Calculated properties

Q: What does SCAN+rVV10 give for the (100) surface of TiCoPtGa [I-4m2] (5.8 Å film)?
A: The electronic density of states near the Fermi level (within about 0.2 eV) is 0.899 states/eV per atom.

Q: What does r2SCAN give for the (11-20) face of C3NNb2Ti2 [R-3m, No. 166] (thickness t = 6.2 Å)?
A: The surface energy is 3.3 J m-2.

Task: estimate the r2SCAN result for the (100) face of AsCuGeZr [P4/nmm, No. 129] (thickness t = 9.2 Å).
Answer: WF 4.5 eV

Q: What does rSCAN give for Ge2MoSi4W2 [Fmm2, No. 42]?
A: The mean atomic volume is 14 Å³ per atom.

Task: estimate the r2SCAN+rVV10 result for Pt3SnSr2 [R-3m, No. 166].
Answer: electronic density of states near the Fermi level (within about 0.4 eV) 0.432 states/eV per atom

Task: estimate the HSE06 result for bromine substituting for tellurium (BrTe) (site 5 of 5) in ordered Mg0.2Hg0.8Te [Cm, No. 8] (1/15 substitution).
Answer: computed largest energy gap near the Fermi level 0.556 eV and computed gap between the highest occupied and lowest unoccupied levels 0.000 eV

Task: estimate the HSE06 result for barium manganese tetrafluoride (BaMnF4) [Cmc2_1, No. 36] (remark: not the ground state; doubtful: two programs disagree under PBEsol).
Answer: computed largest energy gap near the Fermi level 4.333 eV and computed gap between the highest occupied and lowest unoccupied levels 4.333 eV

Q: What does HSE06 give for neutral antisite copper on the tantalum sublattice (CuTa) (8-fold site) in CuRu4Ta3 [Pmmm, No. 47] (supercell size: 32 atoms)?
A: The electronic density of states near the Fermi level (within about 0.4 eV) is 0.311 states/eV per atom.

Task: estimate the r2SCAN result for tungsten substituting for molybdenum (WMo) (site 1 of 2) in C7Mo2NbTa4 [Cm, No. 8] (1/6 substitution).
Answer: unit-cell parameter a 10.44 Å, lattice parameter b 3.138 Å, c lattice constant 9.411 Å, average distance from the dopant site to its 6 nearest neighbors 2.203 Å and per-atom volume change ΔV/V_0 0.172 %

Task: estimate the r2SCAN+SOC result for a neutral interstitial hydrogen atom (H_i) in Al2Hf6N [Fm-3m, No. 225] (supercell size: 36 atoms).
Answer: electronic density of states near the Fermi level (within about 0.4 eV) 0.672 states/eV per atom

Task: estimate the r2SCAN result for ordered Zr4PtIn0.5Ga2.5 [I4/mmm, No. 139] (remark: doubtful: the cells may differ in a second way, such as a distortion that only some of them made, so their differences needn't come from the stated change).
Answer: mean distance to the closest neighbouring atom 2.920 Å

Task: estimate the HSE06 result for sulfur substituting for phosphorus (SP) (3-fold site) in NiPRh [P31m, No. 157] (1/9 substitution).
Answer: electronic density of states near the Fermi level (within about 0.4 eV) 0.238 states/eV per atom

Task: estimate the PBEsol result for the (001) face of FH3K2Mg [Immm, No. 71] (thickness t = 13.3 Å).
Answer: IP 3.7 eV

Task: estimate the r2SCAN result for BiSe2Ti [P-6m2, No. 187].
Answer: unit-cell parameter a 3.554 Å and c lattice constant 9.006 Å

Q: What does HSE06 give for rock-salt MgSe [Fm-3m]?
A: The median of the optical transition energies is 6.765 eV.

Q: What does HSE06 give for the (001) face of GaMg8 [I4/mmm, No. 139] (thickness t = 4.4 Å)?
A: The WF is 3.4 eV.

Task: estimate the r2SCAN result for the (100) face of AuKTe2 [P4/mbm, No. 127] (thickness t = 16.1 Å).
Answer: surface energy 0.2 J m-2

Task: estimate the HSE06 result for the (11-20) face of GaNaSi [P6_3/mmc, No. 194] (thickness t = 8.2 Å).
Answer: IP 4.3 eV

Q: What does r2SCAN give for a neutral Sc interstitial in Sc3Cu [Immm] (36-atom cell)?
A: The displacement d_max of the most displaced host atom is 0.903 Å.

Q: What does PET-OMat-S (machine-learned potential) give for ordered LaPdSi0.5Ge1.5 [Amm2, No. 38]?
A: The polycrystalline shear wave velocity is 2.211 km s⁻¹ and the Debye temperature Θ_D from the average sound velocity is 267.0 K.

Q: What does HSE06 give for O substituting for P (9-fold site) in CaRu6P4 [P-6m2] (1 in 12)?
A: The electronic density of states near the Fermi level (within about 0.4 eV) is 0.397 states/eV per atom.

Task: estimate the LDA result for Mo3Se4 [R-3].
Answer: computed largest energy gap near the Fermi level 0.539 eV and computed gap between the highest occupied and lowest unoccupied levels 0.000 eV
In experiments on Mo3Se4 (R-3), the band gap is 0 eV (Chevrel phase, a metal, no gap).

Q: What does PET-OMAD-S (machine-learned potential) give for the (11-20) face of ordered AlAs0.4Sb0.6 [R3m, No. 160] (thickness t = 4.2 Å)?
A: The surface energy is 0.6 J m-2.

Q: What does SCAN+rVV10 give for Ca4Cd2AsPSb2 [Cm]?
A: The mean atomic volume is 27 Å³ per atom.

Task: estimate the EAM (force field) result for Co3Mo2Pt4 [C2/m, No. 12].
Answer: shear modulus (VRH average) 54.55 GPa, modulus of elasticity (Hill average) 151.3 GPa, frequency of the highest optical mode at Γ in the computed cell 236.4 1/cm, Hill-averaged Poisson ratio 0.387, v_L (polycrystal) 4.378 km s⁻¹ and polycrystalline shear wave velocity 1.882 km s⁻¹

Q: What does PBEsol give for the (101) face of Co2Ni [I4_1/amd, No. 141] (thickness t = 10.3 Å)?
A: The WF is 4.7 eV.

Task: estimate the r2SCAN result for a neutral Sc-on-Pt antisite (site 1 of 2) in MgScPt4Si2 [Amm2] (24-atom cell, from the pure elements).
Answer: formation energy E_f 1.1 eV

Task: estimate the vdW-DF2 result for the (100) face of ordered ZnS0.2Te0.8 [Imm2, No. 44] (thickness t = 8.4 Å).
Answer: EA 4.0 eV

Task: estimate the MACE-MPA-0 (machine-learned potential) result for lithium substituting for palladium (LiPd) (14-fold site) in Mg2P2Pd5 [P4/mmm, No. 123] (1/20 substitution).
Answer: substitutional energy 0.1 eV

Q: What does HSE06 give for KRb3Se4Th [P1, No. 1]?
A: The energy relative to the composition-weighted average of K4ThSe4 and Rb4ThSe4 in their C2/m forms is 1.821 meV/atom.

Q: What does r2SCAN+SOC give for HfN [P63/mmc]?
A: The electronic density of states near the Fermi level (within about 0.2 eV) is 0.118 states/eV per atom.

Task: estimate the r2SCAN result for Ga2S2Te [Cc, No. 9].
Answer: mean atomic volume 26 Å³ per atom